GeSi3O8 [C2], -1.5% uniaxial strain along [010], other dimensions held by HSE06@PBE → computed band gap 6.75 eV
Cd5SeTe4 [R3m, rhombohedral], (0001) in-plane biaxial strain of +1.6% by DFT-PBEsol → energy relative to the unstrained cell 3.444 meV/atom, mean in-plane stress, positive in tension 1.147 GPa
LiPbTiH6 (lithium lead titanium hydride) [F-43m, cubic] by DFT-PBEsol → density of states within about 0.2 eV of the Fermi level 0.417 states/eV per atom, spin polarisation near the Fermi level 50.20 %, largest spin moment on one atom 0.289 μB
Au-Cd-Sn compound Au10CdSn [C2, monoclinic], (001) in-plane biaxial strain of -0.75% by DFT-PBEsol → volume 17.7 Å³/atom